Simulation summary

With MACE-MPA-0 (machine-learned potential), we obtain for a neutral Sc antisite on the Ru site in Sc2Ru3Co [R-3m] (24-atom supercell, referenced to the pure elements) a formation enthalpy of 0.39 eV.